First-principles data

Calculations on a surface Mo atom (bonded to 10 Mo, and to 2 C and O of the adsorbate; 0.1 Å above the adsorbate-free surface's top heavy atom) beside intact adsorbed Ru(acac)3 on bare Mo(110) (coverage 0.65 per nm²) with PBEsol ΔSCF on r2SCAN+rVV10 geometries (remark: its lab check passed, but had no case like this; partly dissociated, with a bond stretched by over 18%; at best metastable, as a reacted form is lower) yield a core-level Mo 3d5/2 binding energy (from the Fermi level, calibrated to one measured line) of 227.83 eV and a core-level Mo 3d5/2 binding-energy shift (relative to the substrate's own line) of -0.07 eV.